Computed values

Within HSE06, a sheet of GeSnSTe (Amm2) (3 layers) is found to have a calculated bandgap of 0.00 eV. Within HSE06, GeC (R-3m) is found to have a calculated bandgap of 1.13 eV. Within PBE, a sheet of TaSnSe2S2 is found to have a calculated bandgap of 0.00 eV. The (010) face of ordered Hf0.5Zr0.5S2 (P21/m) (film thickness 5.6 Å) was studied in HSE06, where its calculated bandgap equals 1.53 eV. The (100) face of TiWO5 (Pmn21) (film thickness 5.7 Å) was studied in HSEsol, where its calculated bandgap equals 3.09 eV. Within HSE06, the (11-20) face of ordered MgS0.5Se0.5 (P3m1) (film thickness 6.2 Å) is found to have a calculated bandgap of 3.78 eV. Within PBE, ZnTe (F-43m) is found to have a calculated bandgap of 1.36 eV. Experiment gives it a band gap of 2.28 eV (cubic, 300 K, direct). The (010) face of ordered Hf0.5Zr0.5In (P21/m) (film thickness 8.2 Å) was studied in LDA, where its calculated bandgap equals 0.00 eV. Na2ZnGeO4 (C2221) was studied in HSE06@PBE, where its calculated bandgap equals 4.49 eV. The (11-20) face of BeSnAs2 (R3m) (film thickness 4.0 Å) was studied in SCAN, where its calculated bandgap equals 0.91 eV. Within RPBE, arsenic mononitride (Cmc21) is found to have a calculated bandgap of 1.32 eV. Within HSE06@PBE, the (001) face of BiGaO3 (C2/m) (film thickness 20.7 Å) is found to have a calculated bandgap of 2.99 eV.